Task: estimate the r²SCAN result for substitutional Pd on the Si site at the 30° Shockley partial dislocation in cubic Si [Fd-3m] (Burgers vector 1/6⟨112⟩, line along ⟨110⟩, glide plane (111), core structure: glide set, with its core atoms paired along the line, one defect per 15.4 Å of line) (remark: this method missed its lab check).
Answer: defect–dislocation interaction energy at defect charge q = 0, with attraction counted as positive 1.19 eV and defect–dislocation interaction energy at defect charge q = -1, with attraction counted as positive 1.31 eV

Q: What does HSE06 on r2SCAN geometries give for N_Si at the Si core of the basal-plane 90° Shockley partial dislocation in hexagonal SiC [P6<sub>3</sub>mc] (4H polytype, Burgers vector 1/3⟨1-100⟩, line along ⟨11-20⟩, glide plane (0001), core structure: glide set, with the double-period reconstruction, one defect per 12.3 Å of line) (remark: the same calculation in r2SCAN missed its lab check in Si)?
A: The defect–dislocation binding energy at E<sub>F</sub> = E<sub>V</sub> + 0.6 eV, positive for attraction is 2.75 eV and the defect–dislocation binding energy at E<sub>F</sub> = E<sub>V</sub> + 2.91 eV, positive for attraction is 3.60 eV.

Task: estimate the r²SCAN result for bismuth on the arsenic site at the undissociated screw dislocation in cubic GaAs [F-43m] (Burgers vector 1/2⟨110⟩, line along ⟨110⟩, core structure: glide set, reconstructed with a double period, one defect per 16.0 Å of line) (remark: this method missed its lab check in Si).
Answer: defect–dislocation binding energy at E<sub>F</sub> = E<sub>V</sub> + 0.14 eV, positive for attraction 0.52 eV and defect–dislocation binding energy at E<sub>F</sub> = E<sub>V</sub> + 0.79 eV, positive for attraction 0.52 eV

Task: estimate the r²SCAN result for In_B substitutional defect at a 30° Shockley partial with P core in cubic BP [F-43m] (Burgers vector 1/6⟨112⟩, line along ⟨110⟩, glide plane (111), core structure: glide set, with its core atoms paired along the line, one defect per 12.8 Å of line) (remark: this method missed its lab check in Si).
Answer: defect–dislocation interaction energy at defect charge q = 0, with attraction counted as positive 1.46 eV

Q: What does HSE06 on r2SCAN geometries give for interstitial Ni at the threading edge (a-type) dislocation in GaN [P63mc] (Burgers vector 1/3⟨11-20⟩, line along [0001], glide plane (1-100), core structure: 8 ring, one defect per 10.4 Å of line) (remark: the same calculation in r2SCAN missed its lab check in Si; the clean core has a lower form, which was corrected for; the core shifts or is rebuilt, so it depends on the defects' spacing)?
A: The defect–dislocation binding energy at E<sub>F</sub> = E<sub>V</sub> + 0.65 eV, positive for attraction is 3.96 eV and the defect–dislocation binding energy at E<sub>F</sub> = E<sub>V</sub> + 2.84 eV, positive for attraction is 5.81 eV.

Task: estimate the HSE06 on r2SCAN geometries result for C-site B at a full 60° dislocation in cubic C [Fd-3m] (Burgers vector 1/2⟨110⟩, line along ⟨110⟩, glide plane (111), core structure: glide set, with a 5/7 ring and its core atoms paired along the line, one defect per 10.1 Å of line) (remark: the same calculation in r2SCAN missed its lab check in Si).
Answer: defect–dislocation binding energy at E<sub>F</sub> = E<sub>V</sub> + 0.05 eV, positive for attraction 1.43 eV and defect–dislocation binding energy at E<sub>F</sub> = E<sub>V</sub> + 4.3 eV, positive for attraction 1.43 eV

Q: What does dielectric-dependent r2SCAN hybrid on r2SCAN geometries give for C on N's site at the threading mixed (a+c) dislocation in AlN [P63mc] (Burgers vector 1/3⟨11-23⟩, line along [0001], glide plane (1-100), lowest core structure found, one defect per 10.0 Å of line) (remark: the same calculation in r2SCAN missed its lab check in Si; may not be converged with the cell's size)?
A: The defect–dislocation interaction energy at defect charge q = -1, with attraction counted as positive is 1.10 eV.

Q: What does r²SCAN give for Ge interstitial at the perfect screw dislocation in cubic Ge [Fd-3m] (Burgers vector 1/2⟨110⟩, line along ⟨110⟩, core structure: glide set, reconstructed with a double period, one defect per 16.1 Å of line) (remark: this method missed its lab check in Si; the clean core has a lower form)?
A: The defect–dislocation binding energy at E<sub>F</sub> = E<sub>V</sub> + 0.05 eV, positive for attraction is 2.33 eV and the defect–dislocation binding energy at E<sub>F</sub> = E<sub>V</sub> + 0.15 eV, positive for attraction is 2.53 eV.